a free-standing (110) film of 10 cation layers cut from rock salt (Fm-3m) ZnO, 2×2 cell, with 3 HF taken up on each face per 51 Å² cell by one-shot HSE06 on r2SCAN+rVV10 orbitals and geometries (remark: not checked against measurements; sensitive to the arrangement of H) -> change in ionization potential relative to the bare film (from the bulk VBM, averaged over both surfaces) 0.40 eV
a free-standing (100) film of 6 cation layers cut from polar orthorhombic (Pca21) Hf0.5Zr0.5O2, polar axis c, Hf and Zr in alternate planes, with 3 H2O taken up on each face per 26 Å² cell by HSE06 on r2SCAN+rVV10 geometries (remark: not checked against measurements; the bare film is only metastable; some molecules are loosely bound and turn easily; sensitive to the arrangement of H) -> change in ionization potential relative to the bare film (from the bulk VBM, averaged over both surfaces) -1.97 eV
vacuum-separated ZrO2 (010) slab containing 6 cation planes and constructed from the non-centrosymmetric orthorhombic structure (space group Pca2_1), polar c axis, coverage of 1 HF per 27 Å² on each face by r2SCAN+rVV10 (remark: not checked against measurements; the bare film is only metastable; sensitive to the arrangement of H) -> change in ionization potential relative to the bare film (from the bulk VBM, averaged over both surfaces) 0.55 eV
unsupported 8-cation-layer HfO2 (011) slab cleaved from the monoclinic P21/c phase, 37 Å² surface cell, 5 H2O added to each of the top and bottom faces by one-shot HSE06 on r2SCAN+rVV10 orbitals and geometries (remark: not checked against measurements; some molecules are loosely bound and turn easily; sensitive to the arrangement of H) -> change in ionization potential relative to the bare film (from the bulk VBM, averaged over both surfaces) -0.59 eV